First-principles data

| formula | case | theory | remark | shortest bond length Ti-O [Å] | longest bond length Ti-O [Å] | bond length Ti-O (to the adsorbate) [Å] |
|---|---|---|---|---|---|---|
| hydroxylated anatase TiO$_{2}$ (001) facet with 4.7 singly coordinated OH groups per nm² | surface Ti atom (bonded to 5 O, and to O of the adsorbate; 1.6 Å below the adsorbate-free surface's top heavy atom) beside the adsorbed product of the step O-Ti(NMe2)3* + O3 → O-Ti(NMe2)2(NMeCH2-OOOH)* (earlier: Ti(NMe2)4 binds at O-H and loses NMe2 as HNMe2), surface concentration Γ = 0.78 nm⁻² | r2SCAN+rVV10 | the real surface's full reconstruction is left out; the product may have lower forms | 1.84 | 1.97 | 2.34 |